## SnCd4Se2Te3 [R3m]
BLYP results
near-Fermi-level density of states (DOS, window half-width ≈ 0.2 eV): 0.145 states/eV per atom

## Al3Au2Zn [P4/mmm]
PBEsol results
near-Fermi-level density of states (DOS, window half-width ≈ 0.2 eV): 0.281 states/eV per atom
intraband plasma frequency ω_p (isotropic average): 7.709 eV
in-plane Drude plasma frequency: 8.972 eV
ω_p ∥ c: 4.159 eV
ρ_0λ averaged over transport directions: 10.59 10⁻¹⁶ Ω m²
in-plane ρλ product: 7.962 10⁻¹⁶ Ω m²

## TaNb3Se2 [P4mm], ε_biax = +3% in the (001) plane
LDA (VWN) results
near-Fermi-level density of states (DOS, window half-width ≈ 0.2 eV): 0.563 states/eV per atom

## ZrZn2Sb [I-4m2]
PBEsol results
near-Fermi-level density of states (DOS, window half-width ≈ 0.2 eV): 0.375 states/eV per atom
⟨v_F⟩: 5.102 10⁵ m/s
arithmetic mean of the Voigt and Reuss shear moduli: 66.08 GPa
E_VRH: 163.7 GPa
elastic constant C11: 160.2 GPa
elastic constant C12: 95.67 GPa